Simulation summary

## FeSe (space group P4/nmm, #129), 2D slab, 4-layer slab
DFT (LDA) results
remark: doubtful
density of states within about 0.2 eV of the Fermi level: 0.734 states/eV per atom

## ordered Sn₀.₂₅Ge₀.₇₅ (space group Pmn2₁, #31), (100) face, H-passivated thin film, t = 4.2 Å
DFT-PBE results
ionization potential: 5.4 eV

## TaTiSi₄ (space group C2, #5), W_Ta center, 1/5 substitution
DFT-PBE results
remark: doubtful: it includes the strain energy of another functional's geometry
substitution energy: 1.2 eV

## NiKPS₄ (space group P4₂/mnm, #136), neutral V_P center, calculated in a cell of 28 atoms
DFT (r2SCAN) results
net spin moment of the cell: 0.999 μB
largest spin moment on one atom: 0.438 μB